Crystal; Symmetry; Case; Theory; Electron band mass [mₑ]
C4H4Cl2HgN2O; P21/c; at 4.5 GPa; HSE06+D3; 1.45
BaBiAsO6; P312, trigonal; -; PBEsol+D3(BJ); 0.47